- C$_{4}$HfMoSi$_{2}$ (space group No. 156): DFT (r2SCAN) bulk modulus 195 GPa